[optB86b-vdW] SiGe3 (R3m): volume = 22.9 Å³/atom
[GGA-PBEsol] monoclinic Ga₂CrN₃ (#12): net magnetization = 0.00 μB per atom